HSE06-D3(BJ)//r2SCAN+rVV10 gives the reaction O-H* + Al2Cl6 → O-Al2Cl5* + HCl (first ligand exchange) on hydroxylated α-Al2O3(0001) slab carrying 15.3 bridging OH groups per square nanometre (lateral cell size 1.37 nm²) (remark: not checked against measurements; a bond of the adsorbed molecule has already changed) a pre-reaction adsorption energy (negative = energetically favorable) of -3.59 eV. ωB97X-D3(BJ) gives gaseous NbCl5(SMe2)⁻ (doublet, anion of: pentachloro(dimethyl sulfide)niobium) a shortest centre–ligand Nb–Cl bond distance of 2.344 Å, a max. central atom-ligand distance d(Nb-Cl) of 2.420 Å, a r(Nb-S) of 2.667 Å, a smallest angle subtended at niobium by two bonded chlorine atoms of 89 degrees, a θ_max(Cl–Nb–Cl) of 174 degrees and a smallest ∠(Cl–Nb–S) of 81 degrees.